Calculated properties

1. Sr2Pt4Si3 (I-4m2), (100) surface, 6.2 Å film: r2SCAN+D3(BJ)-ATM work function Φ 3.82 eV
2. Pd-Au-In compound PdAuIn4 (No. 123), (101) surface plane, 7.4 Å thick layer: DFT-PBEsol work function Φ 4.14 eV
3. Hf3ZrC4 (P4/mmm), (110) surface, 11.6 Å film: DFT-PBEsol work function Φ 4.19 eV
4. VNi6Ge6 (vanadium nickel germanide) (No. 191), (10-11) surface plane, 3.8 Å thick layer: r2SCAN+rVV10 work function Φ 4.67 eV
5. SrPt2ZnGe (strontium platinum zinc germanide) (No. 119), (100) surface plane, 8.7 Å thick layer: DFT-r2SCAN work function Φ 3.76 eV
6. Ti-Ru compound Ti3Ru (No. 63), (010) surface plane, 8.8 Å thick layer: DFT-HSE06 work function Φ 4.19 eV
7. Ca2Ir2InSn3 (Cm), (010) surface, 8.7 Å film: HSE12s work function Φ 4.01 eV
8. Ta-Cu compound TaCu (No. 129), (001) surface plane, 15.1 Å thick layer: r2SCAN+SOC work function Φ 5.10 eV
9. Rh-Cu compound Rh5Cu (No. 12), (010) surface plane, 3.8 Å thick layer: r2SCAN+D3(BJ)-ATM work function Φ 5.07 eV
10. La-Rh-Ga compound La2RhGa (No. 11), (010) surface plane, 7.8 Å thick layer: SG4 work function Φ 2.78 eV
11. Rh-Ni-Zn compound Rh2NiZn3 (No. 164), (10-10) surface plane, 10.8 Å thick layer: DFT-r2SCAN work function Φ 4.60 eV
12. Nb-Ru compound NbRu3 (No. 139), (100) surface plane, 3.8 Å thick layer: SOGGA work function Φ 4.22 eV